First-principles data

Sc6Ni15Si7 [R-3m] / r²SCAN / G 87 GPa / elastic modulus 223 GPa
AlSbO$_4$ (aluminium antimonate) [Pna2$_1$], gap: G0W0, wavelength: 589, thickness: 500 / G0W0 from r²SCAN / calculated G0W0 band gap used for the scissor correction of the spectrum 4.83 eV
Ni$_2$GeO$_4$ (nickel orthogermanate) [Pnma] / r²SCAN+U / enthalpy of formation -1.54 eV per atom
Ru$_2$MnIn [Fm$\bar{3}$m] / r²SCAN / G 94 GPa / elastic modulus 242 GPa
ZnBrCl [I2$_1$2$_1$2$_1$] / r²SCAN / density 3.53 g/cm^3 / cohesion energy 2.58 eV per atom
Li2Cr2O7 [C2/c] / HSE / calculated E$_g$ 3.81 eV
MnNi2In2 [P-3m1], (01-12) surface / r²SCAN / specific surface energy 1.32 J/m^2
Mg$_7$Be$_{15}$In$_2$Te$_{24}$ [P1] / r²SCAN / electronic dielectric permittivity ε$_{el}$ (r2SCAN meta-GGA) 7.26
Mg3In2Sn3As8 [P-42m], (110) surface / r²SCAN+rVV10 / specific surface energy 0.72 J/m^2
SbAsO$_5$ [C2] / r²SCAN+rVV10 / enthalpy of formation -1.31 eV per atom
Ca2GaPN4 [I-4] / HSE / calculated min. direct gap 5.31 eV / calculated E$_g$^SOC 5.03 eV
Cu$_2$PoO$_4$ [I4$_1$/a] / r²SCAN+U+rVV10 / bulk elastic modulus 185 GPa